BiGdO4 in C2/c, Sb at the Bi position (Sb_{Bi}), on 1 of 4 sublattice sites; r2SCAN; substitution energy: -2.19 eV
Ag3K2RbSb2 in R-3m, neutral K monovacancy (V_{K}), 32-atom cell, chemical potentials of the pure elements; mBEEF (remark: doubtful: it includes the strain energy of another functional's geometry); formation energy: 2.03 eV
GaB3N3P in P3m1, (11-20) facet, 4.3 Å thick film; optPBE-vdW; electron affinity: 4.78 eV
scheelite-type BaMoO4 in I41/a, Ce substituting for Ba, 1 in 4; PBEsol; lattice constant a: 5.493 Å; lattice constant c: 12.24 Å; mean distance from the doped site to its 8 nearest neighbours: 2.512 Å; change in volume per atom: -5.934 %
InCu6Y6Ge2 in C2/m; PET-OMAD-S (machine-learned potential); transverse speed of sound in a polycrystal: 2.170 km/s; elastic Debye temperature: 269.3 K
SnCrAgSe4 in Imma; PET-OMat-S (machine-learned potential); volume: 24.4 Å³ per atom
In9Mg2Sr in P4/mmm; r2SCAN+D3(BJ)-ATM+SOC; density of states within about 0.4 eV of the Fermi level: 0.416 states/eV per atom
BiSb2GaTe6 in Cm, ultrathin sheet, 2L; r2SCAN+D3(BJ)-ATM (remark: doubtful); ionization energy: 4.97 eV
Sn3Pt2RhLa3 in P-62m, (10-10) facet, 19.7 Å thick film; r2SCAN+SOC; work function: 2.72 eV
Ti2FeCoSb2 in I-42d, neutral Fe vacancy, 24-atom cell, from the pure elements; PBEsol; formation energy: 0.47 eV
AlTi4Sb in C2/m, (110) facet, 10.2 Å thick film; r2SCAN; work function: 2.99 eV
A15 PtV3 in Pm-3n, Hf at the vanadium position (Hf_{V}), Hf doping level: 16.7%; r2SCAN; density of states within about 0.4 eV of the Fermi level: 1.072 states/eV per atom
Si2C in P2/m, neutral C interstitial, 24-atom cell; AM05; density of states within about 0.4 eV of the Fermi level: 0.161 states/eV per atom
NbTa2CN2 in P3m1, P at the N position (P_{N}) (next to 6 Ta), on 1 of 8 sublattice sites; r2SCAN; lattice constant a: 3.018 Å; lattice constant c: 8.730 Å; mean distance from the doped site to its 6 nearest neighbours: 2.370 Å; change in volume per atom: 4.200 %
RbCo2Se2 in I4/mmm, (101) surface, 3.7 Å film; HISS; largest spin moment on one atom: 2.092 μB
IrRuTaSc in F-43m; rMS-RPBEl; density of states within about 0.4 eV of the Fermi level: 0.826 states/eV per atom